formula  symmetry  method  remark  result
TaCu₂F₈  P3̄m1  r2SCAN meta-GGA  -  average volume per atom 13 Å³ per atom
Sc5Ge4  C2/m  r2SCAN meta-GGA  -  Bader partial charge averaged over Sc sites 1.40 e; Bader partial charge averaged over Ge sites -1.75 e
CoYP  I4₁md  r2SCAN meta-GGA  -  volume-normalized absorption cross section of a small nanosphere in water (400–700 nm) 28 μm²/μm³; volume-normalized absorption cross section of a small nanosphere in water (700–1350 nm) 5.3 μm²/μm³
MnZnF₄  Pnc2  r2SCAN+U  -  elastic stiffness constant C11 141 GPa; elastic stiffness constant C12 86.5 GPa; elastic stiffness constant C13 64.3 GPa; elastic stiffness constant C22 121 GPa; elastic stiffness constant C23 83.8 GPa; elastic stiffness constant C33 121 GPa
TaZr₃C₄  Pm3̄m  r2SCAN meta-GGA  -  B0 257 GPa
Bi₂Rh₂Sr  P2₁/m  r2SCAN meta-GGA  -  reflectivity at 450 nm 36 %; reflectivity at 550 nm 50 %; reflectivity at 633 nm 54 %; reflectivity at 650 nm 55 %
InTi₄C  Cmcm  r2SCAN meta-GGA  -  2p orbital population per C atom (occupied states) 3.4; mean energy of the filled carbon 2p states measured from the Fermi level -3.72 eV
Ra2PbThO6  R-3  r2SCAN meta-GGA  -  formation energy -2.7 eV/atom
MnGa2TeSe3  P1  r2SCAN+rVV10  -  main component Vzz of the EFG tensor at Mn 1.57 ×10²¹ V/m²; ηQ(Mn) 0.86; unsigned quadrupole coupling constant (QCC) of Mn 12.5 MHz; highest nuclear quadrupole resonance frequency of manganese 3.39 MHz; main component Vzz of the EFG tensor at Te -32.4 ×10²¹ V/m²; ηQ(Te) 0.65
RuI₃Cl  Cmcm  HSE06 hybrid DFT  -  calculated band-gap energy 0.8 eV
C₁₀H₆Cl₆N₂Zn  P4̄b2  r2SCAN+rVV10 shifted to the HSE06 gap  -  refractive index perpendicular to the c axis at 589 nm 1.97; refractive index n in the crystallographic c direction at λ = 589 nm 1.70
Bi₂Ni₃S₂  R3̄m  r2SCAN meta-GGA  -  Ni 3d projected DOS at the Fermi level (states/eV per Ni atom) 0.40; Bi 6s projected DOS at the Fermi level (states/eV per Bi atom) 0.018; Bi 6p projected DOS at the Fermi level (states/eV per Bi atom) 0.53; S 3p projected DOS at the Fermi level (states/eV per S atom) 0.17
Ga₃Rh₄MgY₂  P4̄m2  r2SCAN meta-GGA  metallic, and in good metals electrons carry most of the heat  ratio of bulk modulus to shear modulus 5.33; speed of sound (longitudinal) 4.51 km s⁻¹; vt 1.75 km s⁻¹; average elastic wave velocity vm 1.98 km s⁻¹; Debye temperature 225 K; lower limit of lattice thermal conductivity 0.65 W/(m·K)
RhNiLa₂O₆  C2/m  r2SCAN+U  -  magnetic moment at the Ni site 1.67 Bohr magnetons; magnetic moment at the Rh site 0.60 Bohr magnetons
SnIn₂Zn  P4/mmm  r2SCAN meta-GGA  -  5s orbital population per Sn atom (occupied states) 1.7; mean energy of the filled tin 5s states measured from the Fermi level -6.59 eV; 5p orbital population per Sn atom (occupied states) 2.6; mean energy of the filled tin 5p states measured from the Fermi level -3.03 eV
InBa₂SbP  P2₁/m  r2SCAN+rVV10  -  elastic stiffness constant C46 4.1 GPa